Computed values

## bixbyite In2O3 (Ia-3), Ag on In's site, in its lowest form at each charge
HSE results
remark: the supercell may bias an open shell's anisotropy; not checked against measurements
lowest principal value of the elastic dipole (positive if it expands the crystal) (charge +1, Fermi level at the valence band top): -5.4 eV
middle principal value of the elastic dipole (positive if it expands the crystal) (charge +1, Fermi level at the valence band top): -1.6 eV
highest principal value of the elastic dipole (positive if it expands the crystal) (charge +1, Fermi level at the valence band top): 0.0 eV

## zinc-blende GaSb (F-43m), vacancy of Sb, in its lowest form at each charge
r²SCAN results
remark: not checked against measurements
lowest principal value of the elastic dipole (positive if it expands the crystal) (charge +1, Fermi level at the valence band top): -10.9 eV
middle principal value of the elastic dipole (positive if it expands the crystal) (charge +1, Fermi level at the valence band top): -1.1 eV
highest principal value of the elastic dipole (positive if it expands the crystal) (charge +1, Fermi level at the valence band top): 0.1 eV